Compound  Symmetry  Case  Functional  Abbe number Vd
tetragonal Cs₂TlScF₆  I4/m  gap: HSE06, wavelength: 589, thickness: 500  an independent-particle absorption spectrum (r²SCAN, shifted to HSE06's gap)  46.7
monoclinic Lu₂ZrO₃F₄  C2  gap: HSE06, wavelength: 589, thickness: 500  an independent-particle absorption spectrum (r²SCAN, shifted to HSE06's gap)  62.0